Calculated properties

bare anatase TiO₂(101), etch step CCl4(g) → CCl3 (near the surface, with no covalent bond to it) + Cl (on 1 Ti), where the CCl3 is held as a cation (CCl4 breaking its C-Cl bond), surface unit cell of 1.16 nm² by r2SCAN+rVV10 (remark: not checked against measurements) => E_ads before reaction (negative = bound) -0.60 eV, E(product) − E(separated reactants) 0.47 eV
dissociative (e,2e) ionization of gas-phase Rh(OH)₃ to OH⁺ and neutral Rh(OH)₂ by B2GP-PLYP-D3(BJ)//ωB97X-D3(BJ) (remark: not checked against measurements) => thermochemical threshold at 0 K 15.80 eV
tungstenite (WS₂) (P6₃/mmc), Naᵢ defect by HSE06 => shortest Na–S bond length, q = +1 2.55 Å
bare (0001)-oriented cobalt surface, ordered monolayer of the phosphonic acid C4H11O3P (R-PO(OH)2 → RPO3H* + ½ H2, R = butyl), surface density 4.76 molecules per nm², 1 in each cell by optB88-vdW on rev-vdW-DF2 geometries (remark: this kind of calculation missed its lab check; such changes were mostly too negative; noisy by about 0.05 eV) => Φ_coated − Φ_uncoated -1.69 eV
the reactant complex of the gas-phase reaction CH3CH2SH + Si(O)(OSiH3)3 → CH3CHSH + Si(OH)(OSiH3)3, doublet; second reactant: a molecular model of a non-bridging oxygen, which is an Si-O radical; surface modeled: silica by r2SCAN-D4//ωB97X-D3(BJ) (remark: not checked against measurements) => enthalpy relative to the separated reactants at 298 K -84.2 kJ mol⁻¹
vapor-phase ligand metathesis of MoOCl₃ with SiH(CH₃)₃ giving MoH(O)Cl₂ and SiCl(CH₃)₃ by transition-state theory with Eckart tunneling on ωB97M-V//ωB97X-D3(BJ) (remark: not checked against measurements) => log10 of the fraction of collisions leading to reaction at 100 °C (high-pressure limit) -9.0, log10 of the fraction of collisions leading to reaction at 200 °C (high-pressure limit) -8.4, log10 of the fraction of collisions leading to reaction at 300 °C (high-pressure limit) -8.1, log10 of the fraction of collisions leading to reaction at 400 °C (high-pressure limit) -7.8
adsorbate-free monoclinic HfO₂(-111), recoil ejection of O from the surface, O sitting 0.46 Å below the top atom, 3-fold coordinated to substrate Hf, kicked straight out along the normal, lateral cell area 1.31 nm², 0 K by r2SCAN molecular dynamics (remark: not checked against measurements) => outward E_kin of O after escape (estimate for 10.77 eV recoil) 0.43 eV, outward E_kin of O after escape (estimate for 13.89 eV recoil) 3.69 eV
gaseous BH(PH3), name: hydrido(phosphine)boron by binary-encounter-Bethe (BEB) theory on Hartree-Fock orbitals with an ωB97M-V threshold (remark: not checked against measurements) => peak electron-impact total ionization cross section (TICS) 7.51 Å², electron energy at which the ionization cross section peaks 60 eV
Zn(C₂H₅) + H → Zn + C₂H₆ (all species adsorbed on Cu(111)) by harmonic transition-state theory on RPBE//rev-vdW-DF2 => log10 of the forward rate constant in site⁻¹ s⁻¹ at 200 °C and unit coverages -4.2, log10 of the forward rate constant in site⁻¹ s⁻¹ at 300 °C and unit coverages -1.2, log10 of the forward rate constant in site⁻¹ s⁻¹ at 400 °C and unit coverages 0.9, log10 of the site-normalized backward rate constant in s⁻¹ at unit coverages, 300 °C -4.0
HfSiO₄ with an amorphous structure, one H2 molecule, guest in the most stable position of one cell, its centre 2.63 Å from the nearest atom of the empty glass, nearest guest–host pair H–O at 2.26 Å by rev-vdW-DF2 on r2SCAN+rVV10 geometries (remark: not checked against measurements; a learned potential made the glass) => energy of solution from the gas phase (negative if energetically favourable) -0.11 eV
otherwise hydrogen-covered Si₀.₇₅Ge₀.₂₅(001)-(2×1) surface, epitaxially strained to the Si lattice parameter (−1.0%), reaction Cl* + H* → HCl(g) (recombinative desorption) at the two atoms of one dimer (Si-Cl and Si-H), surface cell area 2.36 nm² by RPBE//r2SCAN+rVV10 (remark: not checked against measurements; one random arrangement of the alloy) => net reaction energy to the desorbed, separated products 2.45 eV, E_rxn, adsorbed final state, no desorption 2.50 eV, product desorption energy -0.05 eV
amorphous Hf2Si2O5N2, reaction Si-O + H2O → Si-OH + H-O of one molecule with one Si-O bond, at one 1.59 Å bond picked as typical, with the attacked Si bonded to 3 O and 1 N, and the leaving O to 2 Si at an angle of 171° to the bond, before the molecule comes by r2SCAN+rVV10 (remark: a learned potential made the glass) => Bader charge on the attacked Si atom 3.22 e, net Bader charge on the departing O -1.65 e
amorphous SiO₂ with a surface OH density of 4.1 nm⁻², gain peak (mostly the O-H stretch of weakly hydrogen-bonded OH bonded to Si) in the infrared difference spectrum (after less before, reacting groups only, field normal to the surface, 20 cm-1 line width) of the step O-H* + SiHCl3 → O-SiHCl2* + HCl, 1.5 nm² supercell by r2SCAN+rVV10 (remark: such values missed their lab check in r2SCAN+rVV10; one small patch, and a learned potential made the glass; the product may have lower forms) => harmonic frequency 3700 cm^-1
adlayer of EtCp on Si-terminated NiSi2(111), 1.15 nm² surface supercell by optB88-vdW//rev-vdW-DF2 (remark: not checked against measurements) => integral formation energy per adsorbate at 0.9 nm⁻², CH₄(g)/H₂(g) references 6.12 eV, integral formation energy per adsorbate at 1.7 nm⁻², CH₄(g)/H₂(g) references 6.10 eV, integral formation energy per adsorbate at 2.6 nm⁻², CH₄(g)/H₂(g) references 6.04 eV, integral formation energy per adsorbate at 3.5 nm⁻², CH₄(g)/H₂(g) references 6.19 eV, integral formation energy per adsorbate at 4.3 nm⁻², CH₄(g)/H₂(g) references 6.43 eV, integral formation energy per adsorbate at 5.2 nm⁻², CH₄(g)/H₂(g) references 6.84 eV
polar o-Hf₀.₅Zr₀.₅O₂ with 6.25% of the cations replaced by Al and 1.56% of the O sites left vacant as compensation, fully relaxed at zero stress, one Hf₁₅Zr₁₅Al₂O₆₃ special quasirandom structure, uniform switching path that exchanges the polar and spacer layers by LDA (remark: not checked against measurements) => ferroelectric switching barrier 44.0 meV per formula unit, E_reversed − E_initial (dopants fixed in place) 26.8 meV per formula unit, P_sp (half the switching charge along c) 47.1 μC/cm²
polar orthorhombic (Pca21) HfO2 with Gd on 6.25% of the cation sites and compensating vacancies on 1.56% of the O sites, (111) film at 0% biaxial strain, one quasi-random Hf30Gd2O63 cell by PBEsol (remark: not checked against measurements) => average low-frequency dielectric constant at constant strain 22.6, static dielectric constant perpendicular to the film plane at constant strain 22.4, ⟨ε_∞⟩ 5.08, static relative permittivity ε_r along the long axis a at constant strain 20.0, static dielectric constant along b at fixed strain 24.4, static dielectric tensor component ε_33 at fixed strain, with 3 along the polar axis c 23.4
cluster of 2 Mo atoms on the bare GaN(10-10) surface, most stable configuration found, no reaction with the surface by rev-vdW-DF2 (remark: the same calculation in r2SCAN+rVV10 missed its lab check) => binding energy per atom relative to isolated adatoms (positive = bound) 1.12 eV, adatom detachment energy (one atom, final state an isolated adatom) 2.23 eV, energy per atom above the bulk-metal reference 2.30 eV, cohesive energy per atom of the adsorbed cluster, including its bonding to the surface, vs. free atoms (positive = bound) 4.46 eV
CF on TiN(111) with surface NH groups at full coverage in the next nitrogen lattice positions, associative (non-dissociative) adsorption at 1.08 nm⁻² by rev-vdW-DF2 (remark: an idealized termination; at best metastable, as a reacted form is lower in r2SCAN+rVV10; a bond of the surface opens) => shortest bond from adsorbate C to surface Ti 2.13 Å
P21/c monoclinic phase of Hf₀.₅Zr₀.₅O₂ with Lu dopants at 18.8% of cation sites and charge-neutralizing O vacancies at 4.69% of sites, unstressed, disorder represented by a single Hf₁₃Zr₁₃Lu₆O₆₁ quasirandom cell by r2SCAN+rVV10 (remark: the monoclinic phase is strongly distorted) => ECN of O 3.4, average bond length of O 2.140 Å
α-Al2O3 (R-3c), Ge on Al's site next to interstitial O, charge -1 by r2SCAN => O Bader charge (one atom, 2.7 Å from the defect center) -1.61 e, O Bader charge (one atom, 3.0 Å from the defect center) -1.67 e, mean QTAIM charge q(Al) of 2 atoms 3.1 Å from the centre of the defect 2.53 e, O Bader charge (one atom, 3.1 Å from the defect center) -1.67 e, O Bader charge (one atom, 3.2 Å from the defect center) -1.67 e, O Bader charge (one atom, 3.4 Å from the defect center) -1.60 e
gas-phase reaction Al(N(CH3)2)2(CH3) → Al(N(CH3)2)(CH3) + N(CH3)2 by r2SCAN+rVV10//PBE0-D3(BJ) (remark: not checked against measurements) => enthalpy of reaction at 298 K 351.7 kJ mol⁻¹
intermediate in the gas-phase ligand-exchange reaction WF₆ + AlCl₃ → WClF₅ + AlCl₂F, singlet state, old and new bonds both present by PW6B95-D3(BJ)//ωB97X-D3(BJ) (remark: not checked against measurements) => enthalpy relative to the separated reactants at 298 K -30.2 kJ mol⁻¹
hexagonal Ru (P6₃/mmc), Hᵢ diffusion, highest saddle point on the [001] migration path, H adjacent to 3 Ru by r2SCAN => lower H vibrational frequency ħω normal to the jump path in a rigid host lattice 226 meV, higher vibrational energy ħω of H perpendicular to the migration path (host atoms fixed) 226 meV
Si(100)-(2×1) surface with every surface dimer terminated by one Cl per atom, etch step (*Ge)2(*GeCl)SiCl + Cl(g) → (*Ge)2SiCl2 + *GeCl• (Cl• breaking the Si-Ge dimer bond, from the Si side; Ge in place of three of the site's Si neighbours), surface unit cell of 1.18 nm² by RPBE//r2SCAN+rVV10 (remark: r2SCAN+rVV10 missed its lab check on barriers; its electronic state is in doubt; other bonds change too; semilocal DFT tends to lower or remove radicals' barriers; the etchant has already bound at the start; the saddle covers only part of the step; the saddle may be that of another motion) => reverse activation energy 0.39 eV